| Formula | System | Functional | Remark | Result |
|---|---|---|---|---|
| freestanding Hf₀.₅Zr₀.₅O₂ membrane with (010) faces and 8 cation layers, derived from the polar oIII polymorph (Pca2_1) | P ∥ c, alt. Hf/Zr planes, O swapped for 2 F on both sides, 2× per side per 27 Å² | r2SCAN+rVV10 | not checked against measurements | surface energy γ (mean of both faces, relative to the crystal and free HF and H2O at 0 K) -1.07 J/m^2; total energy referenced to the monoclinic (P21/c) bulk crystal and isolated HF and H₂O at T = 0 K -183.1 meV per cation; parent-crystal ΔE vs. bulk monoclinic (P21/c) 38.7 meV per cation; substitution energy per O replaced with 2 F, relative to the clean slab, with HF as reactant and H₂O as by-product (negative if exothermic) -2.713 eV; size of the vacuum-level shift from one face to the other 0.00 eV; ionisation energy minus that of the adsorbate-free film (taken from the bulk valence band edge, mean of both sides) 0.13 eV |
| a free-standing (011) film of 8 cation layers cut from monoclinic (P21/c) ZrO2 | with 1 NH3 taken up on each face per 38 Å² cell | r2SCAN+rVV10 | not checked against measurements | surface energy γ (mean of both faces, relative to the crystal and free NH3 at 0 K) 1.10 J/m^2; E_rel w.r.t. monoclinic P21/c bulk and NH₃(g) at 0 K 324.9 meV per cation; adsorption energy per NH₃ relative to the bare film (negative if favorable) -1.666 eV |
| isolated HfO₂(110) slab of 4 cation layers cleaved from the bulk polar orthorhombic Pmn21 phase | indexing cell: 3.4 × 5.1 × 3.8 Å, adsorbates: none | one-shot HSE06 on r2SCAN+rVV10 orbitals and geometries | not checked against measurements | surface energy γ (mean of both faces) 1.29 J/m^2; total energy relative to the bulk m-phase (P21/c) 606.8 meV per cation; parent-crystal ΔE vs. bulk monoclinic (P21/c) 136.2 meV per cation |